First-principles data

r2SCAN+rVV10 gives C12H9MnO3S (space group P21/m) a field gradient Vzz (Mn) of 8.22 ×10²¹ V/m², a field gradient's asymmetry (Mn) of 0.68, a quadrupole coupling size (Mn) of 65.6 MHz, a highest NQR line (Mn) of 18.3 MHz, a field gradient Vzz (S) of 14.8 ×10²¹ V/m² and a field gradient's asymmetry (S) of 0.10.
r2SCAN+U predicts that monoclinic MoSi2O6 (space group C2/c, no. 15) has a field gradient Vzz (Mo) of -14.7 ×10²¹ V/m², a field gradient's asymmetry (Mo) of 0.19, a quadrupole coupling size (Mo) of 7.82 MHz, a highest NQR line (Mo) of 2.33 MHz, a field gradient Vzz (Si) of 2.79 ×10²¹ V/m² and a field gradient's asymmetry (Si) of 0.37.
r²SCAN predicts that Y2Fe2C3 (space group C2/m) has a field gradient Vzz (Y) of 8.68 ×10²¹ V/m², a field gradient's asymmetry (Y) of 0.07, a field gradient Vzz (Fe) of -1.57 ×10²¹ V/m² and a field gradient's asymmetry (Fe) of 0.50.
r²SCAN gives trigonal Sc3ZrCu8 (space group P3m1, no. 156) a field gradient Vzz (Zr) of -1.22 ×10²¹ V/m², a field gradient's asymmetry (Zr) of 0.00, a quadrupole coupling size (Zr) of 5.17 MHz and a highest NQR line (Zr) of 1.55 MHz.